Computed values

[PBEsol (partly with r²SCAN force constants) + T-matrix and Boltzmann transport] 4H-CSi in P63mc, #186, Pt atom occupying a Si lattice site (Pt_Si), polytype 4H, site Si_h, q = +2, N_def = 1E20 cm^-3, carrier scattering excluded, direction-averaged (remark: the same calculation in r2SCAN missed its lab check on dopants that give free carriers; the defect's scattering is probably a little low; from a small supercell, whose images affect the defect strongly): lattice thermal conductivity at 200 K = 168 W/(m K), lattice thermal conductivity at 400 K = 104 W/(m K), lattice thermal conductivity at 600 K = 77.7 W/(m K)